DFT results

rev-vdW-DF2 gives AgBi (space group Pmma, No. 51) a density of states within about 0.2 eV of the Fermi level of 0.405 states/eV per atom.